PBEsol predicts that PtSeTe (P21/m) has a shortest interatomic distance of 2.542 Å.

r2SCAN predicts that Au2 Pd8 Te1 (C2/m, #12) has a shortest interatomic distance of 2.726 Å.

PBEsol gives Ga₂S₃ (gallium(III) sulfide) (Cm, #8) a shortest interatomic distance of 2.188 Å.

r2SCAN gives Cu7 Rh3 (C2/m, #12) a shortest interatomic distance of 2.554 Å.

r2SCAN gives Bi3 Ca2 In2 (C2/m, #12) a shortest interatomic distance of 3.029 Å.

r2SCAN predicts that In4AsSb3 (C2/m) has a shortest interatomic distance of 2.865 Å.

HSE06 predicts that K₂MoO₂S₂ (potassium dithiomolybdate) (C2/c, #15) has a shortest interatomic distance of 1.733 Å.

r2SCAN gives C3 Hf6 N2 O1 (C2/m, #12) a shortest interatomic distance of 2.227 Å.

r2SCAN gives Rh1 Sn1 Te1 (P2₁/c, #14) a shortest interatomic distance of 2.608 Å.

PBEsol predicts that Al1 Sb2 Ti8 (C2/m, #12) has a shortest interatomic distance of 2.728 Å.

PBEsol predicts that Cu2 Mn1 Zn6 (C2/m, #12) (remark: not the ground state) has a shortest interatomic distance of 2.510 Å.

HSE06 gives monoclinic cobalt metagermanate a shortest interatomic distance of 1.717 Å.

r2SCAN gives Cs1 S2 V1 (C2/c, #15) a shortest interatomic distance of 2.237 Å.

PBEsol predicts that Ag7 Au2 Ga2 (C2/m, #12) has a shortest interatomic distance of 2.604 Å.

r2SCAN predicts that C4 Hf1 Mo1 Nb2 (C2/m, #12) has a shortest interatomic distance of 2.195 Å.

HSE06 predicts that S2 Sn1 Sr1 (P2₁/m, #11) has a shortest interatomic distance of 2.655 Å.

HSE06 predicts that Cu1 La1 O3 (P2₁/c, #14) has a shortest interatomic distance of 1.799 Å.

r2SCAN gives C1 N1 Sc4 (C2/m, #12) a shortest interatomic distance of 2.245 Å.

r2SCAN gives a (11-20) slab of As2 Ba1 Ca1 (P-6m2, #187) (7.1 Å film) (remark: doubtful: the k-mesh, or the interpolation on it, may be too coarse) a shortest interatomic distance of 2.491 Å.

HSE06 gives pyroxene SrCoGe₂O₆ a shortest interatomic distance of 1.717 Å.

HSE06 gives ScNbO4 (C2/m) a shortest interatomic distance of 1.791 Å.

r2SCAN gives YWN3 (C2/c) a shortest interatomic distance of 1.786 Å.

HSE06 gives K2W2O7 (P21/c) a shortest interatomic distance of 1.762 Å.

HSE06 predicts that Hf1 S4 Ti1 (P2₁, #4) has a shortest interatomic distance of 2.317 Å.